compound & space group & system & theory & remark & result & observed \\
\hline
sodium thallium arsenide (Na$_2$TlAs) & P2$_1$/m, No. 11 & - & GW (G₀W₀@r2SCAN) & - & calculated largest E$_g$ near the Fermi energy 0.579 eV; calculated energy of the lowest unoccupied state relative to the highest occupied state 0.579 eV & - \\
In2GeSiO7 & Cm & neutral Si-on-Ge antisite, 44-atom cell & RS-DDH & - & calculated largest E$_g$ near the Fermi energy 5.487 eV; calculated energy of the lowest unoccupied state relative to the highest occupied state 5.487 eV & - \\
MgZn2SSe2 & I-4m2 & neutral S-on-Mg antisite, 54-atom cell & DFT (r2SCAN) & - & calculated largest E$_g$ near the Fermi energy 1.345 eV; calculated energy of the lowest unoccupied state relative to the highest occupied state 1.345 eV & - \\
Sr$_2$GeTe$_4$ & Ama2, No. 40 & I-on-Te substitution (site 3 of 3), 1 in 16 & hybrid DFT (HSE06) & - & calculated largest E$_g$ near the Fermi energy 0.866 eV; calculated energy of the lowest unoccupied state relative to the highest occupied state 0.000 eV & - \\
Cu2CdSiS4 & Pmn21 & I substituting for S (site 1 of 3), 1 in 16 & r2SCAN+D4 & - & calculated largest E$_g$ near the Fermi energy 1.229 eV; calculated energy of the lowest unoccupied state relative to the highest occupied state 0.000 eV & undoped Cu2CdSiS4 (wurtz-stannite, Pmn21): band gap = 2.45 eV (300 K, indirect) \\
ordered Mg$_{0.5}$Hg$_{0.5}$O & R$\bar{3}$m, No. 166 & - & PBEsol+U+D3 & - & calculated largest E$_g$ near the Fermi energy 1.815 eV; calculated energy of the lowest unoccupied state relative to the highest occupied state 1.815 eV & - \\
InGa$_3$Te$_3$Se & P3m1, No. 156 & - & DFT (LDA) & - & calculated largest E$_g$ near the Fermi energy 0.386 eV; calculated energy of the lowest unoccupied state relative to the highest occupied state 0.386 eV & - \\
lithium niobite (LiNbO$_2$) & - & Mg-on-Li substitution, 1 in 8 & DFT-PBEsol & - & calculated largest E$_g$ near the Fermi energy 1.658 eV; calculated energy of the lowest unoccupied state relative to the highest occupied state 0.000 eV & - \\
cadmium mercury zinc telluride (Cd$_4$HgZnTe$_6$) & Cm, No. 8 & neutral H interstitial, 36-atom cell & hybrid DFT (HSE06) & - & calculated largest E$_g$ near the Fermi energy 1.075 eV; calculated energy of the lowest unoccupied state relative to the highest occupied state 0.000 eV & - \\
β-cristobalite SiO2 & I-42d & Re substituting for Si, 1 in 16 & DD-r2SCANH & doubtful & calculated largest E$_g$ near the Fermi energy 5.984 eV & undoped SiO2 (phase not stated): band gap = 9.1 eV (298 K) \\
Ga2Al3BAs6 & Pm & neutral Al vacancy (site 2 of 3), 24-atom cell & DFT (LDA) & - & calculated largest E$_g$ near the Fermi energy 0.241 eV; calculated energy of the lowest unoccupied state relative to the highest occupied state 0.000 eV & - \\
Cd$_3$S$_2$Te & P6$_3$mc, No. 186 & - & hybrid DFT (HSE06) & - & calculated largest E$_g$ near the Fermi energy 0.829 eV; calculated energy of the lowest unoccupied state relative to the highest occupied state 0.829 eV & - \\